At the RPBE//rev-vdW-DF2 level, the reaction CH2N* → CH2* + N* on Al-terminated Al3Ti(110) (remark: not checked against measurements) shows a reaction energy for separately adsorbed reactants and products of -0.16 eV.

At the HSE06 on r2SCAN geometries level, an O atom (bonded to 1 In and 2 Ga at 1.83 to 2.09 Å) in amorphous In-Ga oxide (In:Ga = 1:2) (defect-free, quenched sample 1) (remark: such values missed their lab check; a learned potential made the glass) shows an oxygen-17 quadrupolar coupling C_Q of 5.70 MHz.

At the DFT (r2SCAN) level, the Cu-H pair (Cu on Al's site and interstitial H) in Al (space group Fm-3m) (108-site supercell, 1.80 Å apart, sharing no host neighbours, H beside 3 Al) (remark: not checked against measurements) shows an E_bind (> 0 attractive, < 0 repulsive) of 0.070 eV.

According to PBEsol + Boltzmann transport with a constant mean free path, Zr5Sb3S (space group P6_3/mcm, hexagonal) (r2SCAN structure) (remark: not checked against measurements) has a Δρ⊥/ρ0 (orbital, averaged over three axes, Bλ = 100 T·nm) of 4.3 %, a Δρ⊥/ρ0 (orbital, averaged over three axes, Bλ = 1000 T·nm) of 86 %, a longitudinal orbital MR (three-axis average, field × mean free path = 100 T nm) of 2.2 % and a longitudinal orbital MR (three-axis average, field × mean free path = 1000 T nm) of 26 %.

At the DFT (r2SCAN) level, As on Zn's site in wurtzite ZnO (space group P63mc) (charge +1) shows an As off-site displacement Δr of 0.10 Å.

According to rev-vdW-DF2, a van der Waals bilayer of MoSSe in AbA BcB registry with the Se sides of its two Se-Mo-S layers facing each other (sites lettered from the bottom, anions in capitals, in an applied vertical field D/ε0, positive upward, atoms held fixed, steps are vacuum above minus below, without the applied field's own drop) (remark: not checked against measurements) has a potential jump in a -2 V/nm applied perpendicular field of -2218.1 mV, a potential jump in a -1 V/nm applied perpendicular field of -1128.9 mV, a potential jump in a -0.4 V/nm applied perpendicular field of -475.8 mV, a potential jump in a 0 V/nm applied perpendicular field of -40.1 mV, a potential jump in a 0.4 V/nm applied perpendicular field of 395.7 mV and a potential jump in a 1 V/nm applied perpendicular field of 1048.7 mV.

According to r2SCAN-D4//ωB97X-D3(BJ), the gas-phase dissociative electron attachment e⁻ + TiO(OH) → Ti(OH)⁻ + O (remark: not checked against measurements) has a thermochemical reaction threshold ΔE(0 K) of 6.47 eV.

At the transition-state theory on r2SCAN+rVV10 level, the reaction SiH2Br2(g) → SiH2Br* + Br* (dissociative adsorption) at the two atoms of one dimer (bare Si and bare Si) on otherwise Cl-passivated Si(001)-(2 × 1) surface (2.36 nm² cell) (remark: this method missed its lab check on barriers) shows a log10 of the barrier-crossing rate in s⁻¹ per vacant site from the gas phase at 600 °C and 1 Torr of 4.1, a log10 of the barrier-crossing rate in s⁻¹ per vacant site from the gas phase at 800 °C and 1 Torr of 3.5, a log10 of the barrier-crossing rate in s⁻¹ per vacant site from the gas phase at 1000 °C and 1 Torr of 3.2, a log_10 k(400 °C) for barrier crossing by the adsorbed reactant (k in s⁻¹) of 11.4, a log_10 k(600 °C) for barrier crossing by the adsorbed reactant (k in s⁻¹) of 11.5 and a log_10 k(800 °C) for barrier crossing by the adsorbed reactant (k in s⁻¹) of 11.6.

According to ωB97M-V//r2SCAN+rVV10, the reaction In* + HCOOH(g) → In(HCOO)* + H* (on O) at a top In atom (originally bonded to 5 O) on clean In2O3(111) surface of the bixbyite phase (1.78 nm² cell) (remark: not checked against measurements; a state may be metastable) has a reaction energy of ligand uptake of -2.33 eV.

According to DFT (r2SCAN), O at the symmetric Σ3 (111)[1-10] tilt GB in body-centered cubic Mo (interstitial, 2.91 solute atoms per nm²) has a closest O-Mo approach of 2.11 Å, a QTAIM (Bader) atomic charge of the O solute of -1.25 e and a Δδn (normal expansion, relative to clean GB) of 0.13 Å.

According to a collision-limit estimate on ωB97M-V//PBE0-D3(BJ), the gas-phase reaction [Al(NEtMe)3]2 → 2 Al(NEtMe)3 (remark: not checked against measurements) has a common logarithm of an upper bound on the high-pressure-limit rate constant in s⁻¹ at 200 °C of -1.1, a common logarithm of an upper bound on the high-pressure-limit rate constant in s⁻¹ at 300 °C of 3.0 and a common logarithm of an upper bound on the high-pressure-limit rate constant in s⁻¹ at 400 °C of 5.8.

According to transition-state theory on rev-vdW-DF2//r2SCAN+rVV10, the reaction [C4H9O3P]H* + MoCl5 → [C4H9O3P]MoCl4* + HCl at a full inhibitor layer of butylphosphonic acid (bound by BuPO3H2 + OH* → PC4H10O3* + H2O; 3.3 per nm²), less one molecule per cell, on amorphous HfO2 with 6.7 OH per nm² (1.19 nm² cell, gas at 10 Pa) (remark: not checked against measurements; from a constrained structure, not a true saddle; one patch of a glass that a learned potential made; the true top may be higher; with estimated vibrations) has a log10 of the first-order rate constant for reaction of the adsorbed species, in s⁻¹, at 400 °C of 0.4.

According to transition-state theory on optB88-vdW//r2SCAN+rVV10, the reaction [C2H5O]* + MoO2Cl2 → Cl* + [C2H5O]MoO2Cl at a full inhibitor layer of ethanol (bound by EtOH → C2H5O* + ½ H2; 5.4 per nm²) on bare cobalt(0001) (1.47 nm² cell, gas at 10 Pa) (remark: not checked against measurements; from a constrained structure, not a true saddle; the top may be a constrained point on the way into the layer; with estimated vibrations) has a log10 of the rate constant of the reverse reaction in s⁻¹ at 400 °C of 4.0 and a log10 of the reaction probability at 400 °C of -2.7.

According to r2SCAN-D4/SMD//B3LYP-D4, aqueous Si–N bond cleavage in Si(NHSiH3)F2-NHSiH3 (Si3N4 cluster model) by H2O with the assistance of H3PO4 (3 further explicit waters, etchant at 1 mol/L, associative path) (remark: this method missed its lab check; ωB97M-V's Si-N barriers are far below those from measured etch rates) has a free energy of activation ΔG_act (25 °C, max. rise from reactants or any prior minimum) of 60.4 kJ mol⁻¹ and a log10 k (Eyring, per bond, k in s⁻¹, 25 °C, 1 M etchant) of 2.2.

At the DFT-PBEsol level, layered hexagonal Al0.75Sc0.25N, held flat, with Hf substituted on 12.5% of cation sites and 4.17% of cation sites left vacant for charge compensation (stress-free, one quasi-random Al28Sc12Hf6N48 cell) (remark: not checked against measurements) shows an a lattice parameter of 3.458 Å and a cell length c of 4.332 Å.

According to ωB97M-V//r2SCAN+rVV10, SiH2(NHtBu)2 adsorbed on amorphous InGaZnO4 with 6.9 OH per nm² (coverage 0.43 per nm², intact) (remark: not checked against measurements; one small patch, and a learned potential made the glass; the surface is metastable, as it has a lower form; a bond of the surface opens) has an adsorption energy (negative if bound) of -1.69 eV.